Simulation summary

Im-3m Fe(110) on R-3c AlF3(10-14)
functional: r2SCAN+rVV10 with HSE06 band edges
remark: this method failed a lab check: a barrier's change between two metals on one substrate
Ec − EF at the interface: 3.61 eV
EF − Ev at the interface: 7.14 eV

hexagonal TaS2(0001) on a marcasite-type CuSe2(010) substrate
functional: r2SCAN+rVV10
work of separation W_sep: 0.330 J/m2
shortest film–substrate distance: 3.08 Å
work function of TaS2 minus that of CuSe2: 0.894 eV

hexagonal GaN(10-10) on a fergusonite GdNbO4(110) substrate
functional: r2SCAN+rVV10
work of separation W_sep: 1.53 J/m2
shortest film–substrate distance: 1.88 Å
dipole potential step across the interface: 1.94 eV

Ge0.125Si0.875–Ge0.375Si0.625 heterointerface, (001) orientation, at the in-plane lattice constant of Si0.75Ge0.25
functional: HSE06 + SOC
band offset CBM(Si0.625Ge0.375) − CBM(Si0.875Ge0.125): 0.184 eV
band offset VBM(Si0.875Ge0.125) − VBM(Si0.625Ge0.375): -0.205 eV
calculated Eg(Si0.875Ge0.125): 0.997 eV
calculated Eg(Si0.625Ge0.375): 0.976 eV

tetragonal MoSi2(001) on a zinc-blende AlSb(110) substrate
functional: r2SCAN+rVV10
shortest film–substrate distance: 2.46 Å
dipole potential step across the interface: -0.0890 eV

tetragonal WSi2(101) on a cubic InP(110) substrate
functional: r2SCAN+rVV10
shortest film–substrate distance: 2.22 Å
dipole potential step across the interface: 0.919 eV

Fm-3m KCl(110) on P63mc CdSe(11-20), fit 2
functional: r2SCAN+rVV10 with HSE06 band edges
band offset VBM(KCl) − VBM(CdSe): -2.18 eV
band offset CBM(KCl) − CBM(CdSe): 2.95 eV

Tc4N (P2/m), (001) surface
functional: r2SCAN meta-GGA
γ_surf: 2.22 J/m2

Fm-3m Ag(111) on P-3m1 MgBr2(0001)
functional: r2SCAN+rVV10
shortest film–substrate distance: 3.33 Å
dipole potential step across the interface: 0.778 eV

F-43m AlSb(100) on Pnnm FeAs2(101)
functional: r2SCAN+rVV10
work of separation W_sep: 2.06 J/m2
shortest film–substrate distance: 2.46 Å
dipole potential step across the interface: 0.496 eV

rhombohedral Sb(0001)/tetragonal ZrO2(101) contact
functional: r2SCAN+rVV10 with HSE06 band edges
remark: this method failed a lab check: a barrier's change between two metals on one substrate
Ec − EF at the interface: 1.57 eV
EF − Ev at the interface: 4.12 eV

hexagonal Ru(10-11) on a 4H SiC(11-20) substrate
functional: r2SCAN+rVV10
shortest film–substrate distance: 2.05 Å
dipole potential step across the interface: 0.215 eV